First-principles data

ZrTa2 (P63/mmc) | TM | average DOS within approximately ±0.4 eV of the Fermi level: 1.479 states/eV per atom
K2ScRuO6 (Fm-3m) | TPSS | average DOS within approximately ±0.4 eV of the Fermi level: 0.403 states/eV per atom
Mo3Ir (Pm-3n) | DFT (PBEsol) | average DOS within approximately ±0.4 eV of the Fermi level: 1.077 states/eV per atom
Cr8BC3 (P422) | TPSS | average DOS within approximately ±0.4 eV of the Fermi level: 0.866 states/eV per atom
MnFe4Co2Ni (I4/mmm), neutral nickel vacancy defect (Vac_Ni), 32-atom cell | DFT (PBEsol) | average DOS within approximately ±0.4 eV of the Fermi level: 1.051 states/eV per atom | spin polarisation of the electronic states near the Fermi level: -12.19 % | total magnetization of the cell: 65.85 Bohr magnetons | largest atomic spin magnetic moment: 2.668 Bohr magnetons
Y3Pd2In3 (P31m), neutral yttrium vacancy defect (Vac_Y), 24-atom cell | HSE06 hybrid DFT | average DOS within approximately ±0.4 eV of the Fermi level: 0.499 states/eV per atom
NiCu2Ru6 (Immm) | vdW-DF3-opt1 | average DOS within approximately ±0.4 eV of the Fermi level: 0.877 states/eV per atom
V2Se3 (P21/m), phosphorus-for-selenium substitution (P_Se) (3-fold site), 1 in 18 | r2SCAN meta-GGA | average DOS within approximately ±0.4 eV of the Fermi level: 0.688 states/eV per atom
As3Se2 (R-3m) | HSE06+D3(BJ) | average DOS within approximately ±0.4 eV of the Fermi level: 0.334 states/eV per atom
TiRhPtZn (I-4m2) | HISS | average DOS within approximately ±0.4 eV of the Fermi level: 0.268 states/eV per atom
Hf2TiPd2Ni2Sb4 (P1), copper-for-nickel substitution (Cu_Ni) (site 1 of 2), 1 in 6 | r2SCAN+rVV10 | average DOS within approximately ±0.4 eV of the Fermi level: 0.388 states/eV per atom
La8N2P4BiSb (Amm2) | HSE06 hybrid DFT | average DOS within approximately ±0.4 eV of the Fermi level: 0.122 states/eV per atom
Fe4Pt2Ni (I4mm) | r2SCAN meta-GGA | average DOS within approximately ±0.4 eV of the Fermi level: 0.705 states/eV per atom | spin polarisation of the electronic states near the Fermi level: -44.13 % | largest atomic spin magnetic moment: 3.024 Bohr magnetons
rock-salt InAs (Fm-3m), Hf substituting for In, 1 in 16 | r2SCAN meta-GGA | average DOS within approximately ±0.4 eV of the Fermi level: 0.472 states/eV per atom
In3AlAs4 (R-3m) | DFT-LDA | average DOS within approximately ±0.4 eV of the Fermi level: 0.481 states/eV per atom
Hf4ZnGeC2 (P-6m2), titanium-for-hafnium substitution (Ti_Hf) (site 2 of 2), 1 in 16 | HSE12s | average DOS within approximately ±0.4 eV of the Fermi level: 0.317 states/eV per atom
HfTiSi4 (Pmma), neutral antisite silicon on the titanium sublattice (Si_Ti), 48-atom cell | DFT (PBEsol) | average DOS within approximately ±0.4 eV of the Fermi level: 0.271 states/eV per atom
TaRh6Pt5 (Cmmm) | r2SCAN+SOC | average DOS within approximately ±0.4 eV of the Fermi level: 1.055 states/eV per atom
CaMnAsH (P4/nmm), neutral calcium vacancy defect (Vac_Ca), 32-atom cell | DFT (PBEsol) | average DOS within approximately ±0.4 eV of the Fermi level: 0.406 states/eV per atom | spin polarisation of the electronic states near the Fermi level: -38.99 % | total magnetization of the cell: 14.16 Bohr magnetons | largest atomic spin magnetic moment: 1.909 Bohr magnetons
Sc4C2SSe (P-6m2), phosphorus-for-carbon substitution (P_C), 1 in 8 | HISS | average DOS within approximately ±0.4 eV of the Fermi level: 0.114 states/eV per atom
NbMoN2 (P63/mmc), fluorine-for-nitrogen substitution (F_N), 6.25% F | DFT (PBEsol) (remark: doubtful: the cells may differ in a second way, such as a distortion that only some of them made, so their differences needn't come from the stated change) | average DOS within approximately ±0.4 eV of the Fermi level: 0.306 states/eV per atom
Cr23C6 (Fm-3m), boron-for-carbon substitution (B_C), 1 in 6 | rMGGAC | average DOS within approximately ±0.4 eV of the Fermi level: 0.782 states/eV per atom
Nb2CrMn (P4/mmm), neutral niobium vacancy defect (Vac_Nb), 32-atom cell | DFT (PBEsol) | average DOS within approximately ±0.4 eV of the Fermi level: 1.012 states/eV per atom
Ti3Pd4Ag (Pmma), zinc-for-palladium substitution (Zn_Pd) (site 2 of 2), 1 in 16 | r2SCAN meta-GGA | average DOS within approximately ±0.4 eV of the Fermi level: 0.696 states/eV per atom | spin polarisation of the electronic states near the Fermi level: 17.58 % | total magnetization of the cell: 7.162 Bohr magnetons | largest atomic spin magnetic moment: 0.741 Bohr magnetons
W2Ru3Ir3 (Pm), neutral antisite tungsten on the iridium sublattice (W_Ir) (site 1 of 3), 32-atom cell | r2SCAN+D3(BJ)-ATM | average DOS within approximately ±0.4 eV of the Fermi level: 0.583 states/eV per atom
Nb2RhAl3 (P63/mmc), neutral niobium vacancy defect (Vac_Nb), 36-atom cell | WC | average DOS within approximately ±0.4 eV of the Fermi level: 0.613 states/eV per atom
LuPd2Si2 (I4/mmm), neutral silicon vacancy defect (Vac_Si), 25-atom cell | OFR2 | average DOS within approximately ±0.4 eV of the Fermi level: 0.497 states/eV per atom
CaRuBN (P4/nmm), oxygen-for-nitrogen substitution (O_N), 1 in 8 | DFT (PBEsol) | average DOS within approximately ±0.4 eV of the Fermi level: 0.486 states/eV per atom
NbPt12Zn3 (P4/mmm), silver-for-platinum substitution (Ag_Pt) (site 1 of 5), 1 in 24 | r2SCAN+SOC | average DOS within approximately ±0.4 eV of the Fermi level: 0.618 states/eV per atom
CoCu7 (P2/m), nickel-for-copper substitution (Ni_Cu) (site 4 of 5), 1 in 28 | DFT (PBEsol) | average DOS within approximately ±0.4 eV of the Fermi level: 0.590 states/eV per atom | spin polarisation of the electronic states near the Fermi level: -40.08 % | total magnetization of the cell: 5.414 Bohr magnetons | largest atomic spin magnetic moment: 1.366 Bohr magnetons
TiCu5In2 (P4/mmm), neutral Cu-on-In antisite (14-fold site), 32-atom cell | optPBE-vdW | average DOS within approximately ±0.4 eV of the Fermi level: 0.453 states/eV per atom
Ti3Fe (C2/m) | DFT (PBEsol) | average DOS within approximately ±0.4 eV of the Fermi level: 1.028 states/eV per atom